pristine ruthenium (0001) substrate, C atom (bonded to 3 H and C; one of 3 alike) of intact adsorbed (2,4-dimethylpentadienyl)(ethylcyclopentadienyl)ruthenium, areal coverage of 0.99 per square nanometer / PBEsol ΔSCF on r2SCAN+rVV10 geometries (remark: not checked against measurements; partly dissociated, with a bond stretched by over 18%) / core-level C 1s binding-energy shift (relative to C bonded to 3 H and C in gaseous Ru(EtCp)(dmpd), 1.51 Å from its heavy neighbour, after adding the adsorbate-free surface's work function): -0.12 eV
bare TiN(100), C atom (in C5H9O2; bonded to 4 C) of reacted tBuCOOH (split into C5H9O2 (on Ti) and H (on Ti)), coverage 0.86 per nm² / r2SCAN ΔSCF on r2SCAN+rVV10 geometries (remark: not checked against measurements; other products may be lower; the hole is probably overscreened in this small cell; a charge-transfer final state, so the main line may lie higher) / core-level C 1s binding-energy shift (relative to C bonded to 4 C in gaseous tBuCOOH, after adding the adsorbate-free surface's work function): -2.35 eV / final-state (screening) part of the C 1s shift (relative to C bonded to 4 C in gaseous tBuCOOH, after adding the adsorbate-free surface's work function): -1.42 eV
SiO2 on the polar faces of 4H-SiC (model 4), C atom (bonded to 3 Si at 1.78 to 1.79 Å; 2.1 Å from the defect's centre; 3.1 Å into the 4H-SiC from the interface at the C face (000-1) of 4H-SiC) at a Si vacancy (charge -3; spin moment 1 μB; 3.9 Å into the 4H-SiC from the interface at the C face (000-1) of 4H-SiC) in a stack / PBEsol ΔSCF on HSE06 geometries (remark: atoms' shifts narrowly missed their lab check; one small model of the interface; the mean of any spin-split line) / ΔBE (C 1s, same atom, with defect minus without): -2.84 eV
α-quartz SiO2(0001) with 9.7 geminal silanols per nm², C atom (in C12H33HfN4; bonded to 2 H, N and C; C-N 1.48 Å, C-C 1.51 Å) of reacted Hf(NEtMe)4 (turned into C12H33HfN4 (with H from the slab, on O)), coverage 0.70 per nm² / r2SCAN ΔSCF on r2SCAN+rVV10 geometries (remark: not checked against measurements; other products may be lower) / C 1s core-level shift with respect to C bound to 2 H, N and C in gaseous TEMAH: 0.72 eV / initial-state part of the C 1s shift (relative to C bonded to 2 H, N and C in gaseous Hf(NEtMe)4): 1.21 eV / final-state (screening) part of the C 1s shift (relative to C bonded to 2 H, N and C in gaseous Hf(NEtMe)4): -0.49 eV
Mo(110)-(2×1)-O (θ = 1/2, 3-fold hollow sites), C atom (in C3H3N2; bonded to 2 N, and to 2 Mo of the surface) of reacted imidazole (split into C3H3N2 (on Mo) and H (on Mo)), areal coverage of 0.89 per square nanometer / RPBE ΔSCF on r2SCAN+rVV10 geometries (remark: not checked against measurements; other products may be lower) / core-level C 1s binding-energy shift (relative to C bonded to H and 2 N in gaseous imidazole, after adding the adsorbate-free surface's work function): -1.72 eV
pristine iridium (111) substrate, C atom (in CH3N; bonded to 3 H and N) of the adsorbed product of the step NMe2* → NMe* + CH3* (earlier: NMe2 is adsorbed alone), areal coverage of 0.98 per square nanometer / RPBE ΔSCF on r2SCAN+rVV10 geometries (remark: not checked against measurements; the product may have lower forms) / core-level C 1s binding-energy shift (relative to C bonded to 3 H and N in gaseous HNMe2, after adding the adsorbate-free surface's work function): -0.97 eV
bare TiSi₂ (001) substrate (C54 phase), C atom (in C3H9Si; bonded to 3 H and Si; one of 2 alike) of reacted SiHMe3 (split into C3H9Si (on Si and Ti) and H (on Si and Ti)), areal coverage of 0.64 per square nanometer / r2SCAN ΔSCF on r2SCAN+rVV10 geometries (remark: not checked against measurements; the thin slab distorts; the surface is metastable, as it has a lower form; other products may be lower) / core-level C 1s binding-energy shift (relative to C bonded to 3 H and Si in gaseous SiHMe3, after adding the adsorbate-free surface's work function): -1.70 eV / initial-state part of the C 1s shift (relative to C bonded to 3 H and Si in gaseous SiHMe3, after adding the adsorbate-free surface's work function): 0.46 eV / final-state (screening) part of the C 1s shift (relative to C bonded to 3 H and Si in gaseous SiHMe3, after adding the adsorbate-free surface's work function): -2.16 eV
a-InGaZnO₄ functionalized with OH at 6.9 groups/nm², C atom (in C11H24N3Zr; bonded to H, 2 C and Zr; one of 5 alike) of reacted ZrCp(NMe2)3 (turned into C11H24N3Zr (with H from the slab, on Ga and O)), areal coverage of 0.86 per square nanometer / PBEsol ΔSCF on r2SCAN+rVV10 geometries (remark: not checked against measurements; one small patch, and a learned potential made the glass; the surface is metastable, as it has a lower form; other products may be lower) / core-level C 1s binding-energy shift (relative to C bonded to H, 2 C and Zr in gaseous ZrCp(NMe2)3): -0.08 eV
clean monoclinic HfO₂(-111) surface, C atom (in C6H18HfN3; bonded to 3 H and N; one of 6 alike) of the adsorbed product of the step Hf(NMe2)4 → Hf(NMe2)3* + NMe2*, areal coverage of 0.76 per square nanometer / r2SCAN ΔSCF on r2SCAN+rVV10 geometries (remark: not checked against measurements; the product may have lower forms) / C 1s XPS chemical shift vs. C bonded to 3 H and one N in gaseous tetrakis(dimethylamido)hafnium: 0.00 eV / C 1s core-level shift in the initial-state approximation, referenced to C bonded to 3 H and N in gas-phase Hf[N(CH3)2]4: 0.88 eV / screening component of ΔEB(C 1s) vs. C bound to 3 H and N in TDMAH vapor: -0.88 eV
pristine p(2×2)-reconstructed Si(100) with buckled dimers, C atom (bonded to O and Co; one of 2 alike) of intact adsorbed Co(CO)3(NO), areal coverage of 0.85 per square nanometer / r2SCAN ΔSCF on r2SCAN+rVV10 geometries (remark: not checked against measurements; less sure, as electrons probably drifted into a level that the hole pulls down) / XPS chemical shift of C 1s vs. C bonded to O and Co in the free Co(CO)₃(NO) molecule: -2.27 eV / final-state (screening) part of the C 1s shift (relative to C bonded to O and Co in gaseous Co(CO)3(NO)): -2.37 eV
β-Si3N4 (space group P63/m), Al on Si's site next to C on Si's site, charge -1, atom: C with 4 N at 1.45 to 1.58 Å, part of the defect / HSE06 ΔSCF on r2SCAN geometries (remark: such values missed their lab check) / C 1s BE shift referenced to the carbon-on-silicon defect with charge 0: -0.66 eV
pristine tungsten (110) substrate, C atom (in C10H9ClHf; bonded to 2 C and Hf, and to 2 W of the surface) of reacted HfCp2Cl2 (split into C10H9ClHf (on W), H (on W) and Cl (on W)), areal coverage of 0.88 per square nanometer / r2SCAN ΔSCF on r2SCAN+rVV10 geometries (remark: not checked against measurements; other products may be lower) / core-level C 1s binding-energy shift (relative to C bonded to H, 2 C and Hf in gaseous HfCp2Cl2, after adding the adsorbate-free surface's work function): -1.25 eV / initial-state part of the C 1s shift (relative to C bonded to H, 2 C and Hf in gaseous HfCp2Cl2, after adding the adsorbate-free surface's work function): 1.59 eV / final-state (screening) part of the C 1s shift (relative to C bonded to H, 2 C and Hf in gaseous HfCp2Cl2, after adding the adsorbate-free surface's work function): -2.84 eV
hydroxylated rutile SnO2(110), with 4.7 terminal OH and 4.7 bridging OH per nm², C atom (in C3H9Si; bonded to 3 H and Si; one of 3 alike) of the adsorbed product of the step O-H* + SiMe3(NMe2) → O-SiMe3* + HNMe2, areal coverage of 0.78 per square nanometer / PBEsol ΔSCF on r2SCAN+rVV10 geometries (remark: not checked against measurements; the product may have lower forms) / C 1s core-level shift relative to C bonded to 3 H and one Si in gas-phase SiMe3(NMe2): -0.87 eV
C (space group Fd-3m), interstitial C next to interstitial H, charge +1, atom: C with 1 H at 1.01 Å and 3 C at 1.30 to 1.45 Å, part of the defect / r2SCAN ΔSCF (remark: such values missed their lab check; it made C-H's shift too negative) / C 1s core-level shift relative to the perfect crystal: -0.78 eV
OH-terminated m-ZrO₂(-111) (4.5 bridging OH nm⁻²), C atom (bonded to 3 F and C; one of 2 alike) of intact adsorbed hexafluoroacetylacetone (enol), areal coverage of 0.75 per square nanometer / r2SCAN ΔSCF on r2SCAN+rVV10 geometries (remark: not checked against measurements; at best metastable, as a reacted form is lower; a bond of the surface opens) / C 1s core-electron binding energy shift (ΔCEBE) relative to isolated Hhfac (C attached to 3 F and C, bonds to non-H atoms of 1.34, 1.34, 1.34 and 1.52 Å): -2.25 eV / initial-state part of the C 1s shift (relative to C bonded to 3 F and C in gaseous Hhfac, 1.34, 1.34, 1.34 and 1.52 Å from its heavy neighbours): -1.08 eV / final-state (screening) part of the C 1s shift (relative to C bonded to 3 F and C in gaseous Hhfac, 1.34, 1.34, 1.34 and 1.52 Å from its heavy neighbours): -1.17 eV
pristine rhodium (111) substrate, C atom (bonded to 2 C and 2 Co) of intact adsorbed dicobalt hexacarbonyl tert-butylacetylene, areal coverage of 1.01 per square nanometer / RPBE ΔSCF on r2SCAN+rVV10 geometries (remark: not checked against measurements; at best metastable, as a reacted form is lower) / core-level C 1s binding-energy shift (relative to C bonded to 2 C and 2 Co in gaseous CCTBA, after adding the adsorbate-free surface's work function): -1.53 eV
a-Al₂O₃ functionalized with OH at 7.2 groups/nm², C atom (bonded to 2 H and 2 C) of intact adsorbed EtCOOH, areal coverage of 0.90 per square nanometer / r2SCAN ΔSCF on r2SCAN+rVV10 geometries (remark: not checked against measurements; one small patch, and a learned potential made the glass; the surface is metastable, as it has a lower form) / core-level C 1s binding-energy shift (relative to C bonded to 2 H and 2 C in gaseous EtCOOH): -0.26 eV / initial-state part of the C 1s shift (relative to C bonded to 2 H and 2 C in gaseous EtCOOH): 0.54 eV / final-state (screening) part of the C 1s shift (relative to C bonded to 2 H and 2 C in gaseous EtCOOH): -0.80 eV
clean Si-Co-Si trilayer-terminated CoSi₂(111), C atom (bonded to H and 2 C, and to Co of the surface; one of 2 alike) of intact adsorbed CpH, areal coverage of 0.91 per square nanometer / r2SCAN ΔSCF on r2SCAN+rVV10 geometries (remark: not checked against measurements) / core-level C 1s binding-energy shift (relative to C bonded to H and 2 C in gaseous CpH, 1.35 and 1.46 Å from its heavy neighbours, after adding the adsorbate-free surface's work function): -1.04 eV / initial-state part of the C 1s shift (relative to C bonded to H and 2 C in gaseous CpH, 1.35 and 1.46 Å from its heavy neighbours, after adding the adsorbate-free surface's work function): 2.16 eV / final-state (screening) part of the C 1s shift (relative to C bonded to H and 2 C in gaseous CpH, 1.35 and 1.46 Å from its heavy neighbours, after adding the adsorbate-free surface's work function): -3.20 eV
bare GaN(10-10), C atom (in C5H7O2; bonded to 3 H and C; one of 2 alike) of reacted acetylacetone (enol) (split into C5H7O2 (on Ga) and H (on N)), coverage 1.01 per nm² / PBEsol ΔSCF on r2SCAN+rVV10 geometries (remark: not checked against measurements; other products may be lower) / EB(C 1s) − EB(C 1s of C bonded to 3 H and C in gaseous Hacac, 1.50 Å from its heavy neighbor): -0.91 eV
Si₀.₅Ge₀.₅(100) passivated with OH on the Si end and H on the Ge end of every dimer, switching sides from one dimer to the next in the row, C atom (in C3H9Si; bonded to 3 H and Si; one of 3 alike) of the adsorbed product of the step O-H* + SiMe3(NMe2) → O-SiMe3* + HNMe2, areal coverage of 0.82 per square nanometer / PBEsol ΔSCF on r2SCAN+rVV10 geometries (remark: not checked against measurements; one random arrangement of the alloy; the product may have lower forms) / C 1s core-level shift relative to C bonded to 3 H and one Si in gas-phase SiMe3(NMe2): -1.06 eV
clean AlN(10-10) slab, C atom (bonded to 2 C and O, and to N of the surface) of intact adsorbed acetylacetone (enol), areal coverage of 1.08 per square nanometer / HSE06 ΔSCF on r2SCAN+rVV10 geometries (remark: not checked against measurements; at best metastable, as a reacted form is lower) / C 1s XPS chemical shift with respect to the C atom of gaseous acetylacetone that is bonded to O and 2 C and lies 1.31, 1.38 and 1.49 Å from its non-hydrogen neighbours: 0.04 eV
bare RuAl(110), C atom (bonded to 2 H, C and Al, and to Ru of the surface; C-C 1.53 Å, C-Al 2.20 Å, C-surface Ru 2.32 Å) of intact adsorbed AlEt3, coverage 1.00 per nm² / RPBE ΔSCF on r2SCAN+rVV10 geometries (remark: not checked against measurements) / core-level C 1s binding-energy shift (relative to C bonded to 2 H, C and Al in gaseous AlEt3, after adding the adsorbate-free surface's work function): -0.64 eV